Simulation summary

Crystal	System	Theory	Remark	Dipole moment [D]
gaseous Ru(CH3CH2O)F4	-	ωB97X-D3(BJ)	-	3.66
gaseous Mo(CH3S)F5	-	ωB97X-D3(BJ)	-	4.05
gaseous MoH2(OC6H5)Cp	-	ωB97X-D3(BJ)	-	1.85
gaseous Mo(C2H5)2Cl2	-	ωB97X-D3(BJ)	-	5.66
gaseous Ta(CH3N(CH3)NH)Br4	-	ωB97X-D3(BJ)	-	7.28
gaseous Re(CH3)Cl4	-	ωB97X-D3(BJ)	-	1.85
gaseous Co(CH3NC(CH2)NCH3)(Me-amd)	Me-amd: N,N'-dimethylacetamidinate	ωB97X-D3(BJ)	a ground state's spin is unsure	0.01
gaseous ScHCpCl	-	ωB97X-D3(BJ)	-	3.26
gaseous Ir(Me-amd)(NH2)2(CO)2	Me-amd: N,N'-dimethylacetamidinate	ωB97X-D3(BJ)	-	1.85
gaseous MoO2(SiCl3)I	-	ωB97X-D3(BJ)	a species has a lower, rearranged form	1.90
gaseous Hf(MeCp)(CH3)2(NH2)	-	ωB97X-D3(BJ)	-	1.38
gaseous Pt(NH2)F5	-	ωB97X-D3(BJ)	-	7.77
gaseous MgH(NEt2)	name: (diethylamido)hydridomagnesium	ωB97M-V without VV10//ωB97X-D3(BJ)	-	1.00